HSE03 run on rhombohedral Ni3IrTi4 (R-3m, No. 166), +1.6% biaxial strain in the (0001) plane finished: V/N = 14 Å^3/atom
GLLB-SC run on triclinic Mo2O2ICl7 (P1, No. 1), at 2 GPa finished: theoretical band gap = 1.1 eV
GGA-PBEsol run on Ti8C2N3 (C2/m), at 3 GPa finished: V/N = 11 Å^3/atom
GGA-PBEsol run on trigonal Cs3ClBr2 (P-3m1, No. 164) (remark: doubtful) finished: harmonic average of the effective mass of holes over crystal directions = 1.906 m_0
r²SCAN run on orthorhombic Al2S3 (Imm2, No. 44) finished: V/N = 22 Å^3/atom
r²SCAN run on monoclinic Lu2YFr3S6 (C2/m, No. 12), at 2 GPa finished: theoretical direct gap Eg,dir = 2.761 eV
GGA-PBEsol run on tetragonal ZnBeTe2 (P-4m2, No. 115), +1.5% biaxial strain in the (001) plane finished: strain along the (001) plane normal = -1.476 %
PET-OMat-S (machine-learned potential) run on tetragonal ZnCoMn2C (P4/mmm, No. 123) finished: elastic stiffness constant C44 = 70.47 GPa, Poisson's ratio (Hill) = 0.267, longitudinal sound speed in the polycrystalline material = 5.773 km s⁻¹, S-wave velocity of the polycrystalline material = 3.254 km s⁻¹, θD from elastic constants = 484.4 K